With r2SCAN+rVV10, we obtain for In<sub>2</sub>GeSe in I-42d, No. 122 a quadrupole coupling size (Ge) of 2.82 MHz, a highest NQR line (Ge) of 0.469 MHz, a field gradient Vzz (Se) of 1.15 ×10²¹ V/m² and a field gradient's asymmetry (Se) of 0.00.
Calculations on C16H13BrFN3O2S in P-1 with r2SCAN+rVV10 yield a quadrupole coupling size (Br) of 544 MHz, a highest NQR line (Br) of 272 MHz, a field gradient Vzz (F) of 27.0 ×10²¹ V/m² and a field gradient's asymmetry (F) of 0.18.